Calculated properties

compound; space group; system; method; remark; formation energy [eV per atom]
Cd2Hg3Se5; I-4m2; -; PBEsol+D3(BJ)+SOC; doubtful: it includes the strain energy of another functional's geometry; -0.27
BiSF; P63mc; -; DFT-LDA; doubtful: it includes the strain energy of another functional's geometry; -1.37
LiVPtHg; F-43m; -; DFT (PBEsol); -; -0.16
LaYAl2O6; P4/mmm; -; SCAN; doubtful: it includes the strain energy of another functional's geometry; -3.68
C6H2B2Cl2Se4; P-1; -; rev-vdW-DF2; -; -0.06
ordered Ba0.5Sr0.25Ca0.25S; P2/m; -; DFT-LDA; doubtful: it includes the strain energy of another functional's geometry; -2.22
Cd6BeS7; R3; -; hybrid DFT (HSE06); -; -0.78
ordered NiPdGe0.5Si0.5; P4/mmm; -; DFT (PBEsol); -; -0.42
ZnCu2Sc; Fm-3m; -; mBEEF; -; -0.29
Ti2WSiC4; P3m1; -; hybrid DFT (HSE06); doubtful: it includes the strain energy of another functional's geometry; 0.01
BiCd2AcO6; R3; R3 atomic arrangement with 40% mixed pairs; MACE-MPA-0 (machine-learned potential); -; -1.70
In6IrTeSe; P-62c; -; PET-MAD-S 1.6 (machine-learned potential); -; -0.20
BiAgBaTe3; P21/m; -; vdW-DF2; doubtful: it includes the strain energy of another functional's geometry; -0.69
PdCo6Rh; P-6m2; -; vdW-DF2; -; 0.02
Au4Hf; I4/mmm; -; r2SCAN+D3(BJ)+SOC; -; -0.38
Ta2SiC; P63/mmc; -; DFT-LDA; doubtful: it includes the strain energy of another functional's geometry; -0.62
SnPt3S8; P-3m1; -; r2SCAN+D3(BJ); -; -0.52
Al3SbAs2; P-3m1; -; OFR2; -; -0.18
MgLi2I4; Cmmm; -; DFT (PBEsol); -; -1.34
ordered Hg0.5Zn0.5Se; Pmc21; -; PET-OMAD-S (machine-learned potential); -; -0.43
Nb2PtSe6; C2/m; -; r2SCAN+rVV10; doubtful: it includes the strain energy of another functional's geometry; -0.73
Cd5S3Te2; Imm2; -; DFT (PBEsol); -; -0.50
Ca2CdZnO2S2; P3m1; -; DFT-LDA; -; -2.06
Ruddlesden–Popper Nb2SrLi2O7; I4/mmm; -; DFT (PBEsol); -; -2.79